Ag2Ti (space group P4/nmm) by AM05 → density of states within about 0.2 eV of the Fermi level 0.551 states/eV per atom
MgRb2GeTe4 (space group I-42m), (100) biaxial strain, ε∥ = +1.6%, ε⊥ = 0 by DFT-PBEsol → lowest optical phonon at the zone centre (negative if imaginary) 43.07 cm⁻¹
Al2AsSb (space group Pmn2_1), pressurized to 4.5 GPa by PET-OMAD-S (machine-learned potential) → volume 24.1 Å³ per atom
PtSnS3Se (space group Cm), +2% axial strain in the [001] direction by r2SCAN+rVV10 → computed smallest direct gap 1.229 eV
SnCrO2 (space group P6_3/mmc), biaxially strained by -0.75% in the (11-20) plane by PET-OMat-S (machine-learned potential) → volume 13.8 Å³ per atom
SnZr2N (space group P6_3/mmc) by r2SCAN+SOC → energy of formation -1.23 eV per atom
Co4AsP3SeS3 (space group R3) by DFT-HSE06 → energy of formation -0.52 eV per atom
inverse perovskite InTi3N by optPBE-vdW → computed band gap 0.00 eV
BiHf3 (space group Pm-3n) by SCAN+rVV10 → density of states within about 0.2 eV of the Fermi level 1.129 states/eV per atom
Cu6AgSi (space group P-6m2) by DFT-PBEsol → bulk modulus 161 GPa
CaBa3 (space group P4/mmm) by DFT-r2SCAN → Drude plasma energy (along c) 1.897 eV, resistivity times mean free path, ρλ (in the basal plane) 32.80 10⁻¹⁶ Ω m², resistivity times mean free path, ρλ (along c) 34.42 10⁻¹⁶ Ω m²
InScY2N4 (space group Cmmm) by vdW-DF → energy of formation -1.48 eV per atom
Co4P4SeS3 (space group R3) by DFT-HSE06 → energy of formation -0.56 eV per atom
PtAuRuTi (space group Pmmm) by DFT-HSE06 → computed band gap 0.00 eV
Cu2GeS2Se (space group Imm2) by DFT-r2SCAN → energy of formation -0.40 eV per atom
VCu2AgSe4 (space group P-42m) by DFT-PBEsol → energy of formation -0.41 eV per atom